The initial uptake of MoO2Cl2 after the inhibitor butylphosphonic acid (100 Pa; a full layer wherever it stays) on clean Ru(0001) vs. amorphous HfO2 with 6.7 OH/nm² (precursor at 10 Pa) was studied in transition-state theory on optB88-vdW//r²SCAN+rVV10 (no better than guessing on published processes) (remark: r2SCAN+rVV10 missed its lab check on sticking probabilities; first steps on ideal surfaces, not a film's selectivity; one patch of a glass that a learned potential made; the limits are for a further step that takes 1 s or no time; this approach missed its lab check on selectivity; uptake on HfO2 is rough), where its lower bound on log10(r_uptake on Ru(0001) / r_uptake on HfO2) at 250 °C equals -9.3 and its upper limit of the common logarithm of the uptake rate on Ru(0001) divided by that on HfO2, 250 °C equals 2.1.